| Formula | Case | Functional | Remark | Result |
|---|---|---|---|---|
| amorphous In-Zn mixed oxide with a molar In-to-Zn ratio of 1:2 | O atom (neighbours Zn at 1.86 Å (which has 4 O), Zn at 1.90 Å (4 O), Zn at 1.90 Å (4 O)), quenched sample no. 6, free of defects, convolved with a 1 eV broadening function, energies calibrated on the observed peak of ZnO | r2SCAN with half a core hole | not checked against measurements; a learned potential made the glass | oxygen K-edge photoabsorption cross section at peak 1 of 3 0.97 Mb; O K-edge XAS peak cross-section (peak 2 of 3) 0.97 Mb; O K-edge XANES intensity at the top of peak 3 of 3 (as a cross section) 0.72 Mb |
| low-density amorphous structure of InGaZnO4 at 4.75 grams per cubic centimetre | O atom (neighbours In at 2.08 Å (which has 5 O), In at 2.09 Å (6 O), In at 2.12 Å (5 O)), quenched sample no. 6, free of defects, convolved with a 1 eV broadening function, energies calibrated on the observed peak of ZnO | r2SCAN with half a core hole | not checked against measurements; a learned potential made the glass | oxygen K-edge photoabsorption cross section at peak 1 of 2 0.89 Mb; O K-edge XAS peak cross-section (peak 2 of 2) 1.12 Mb |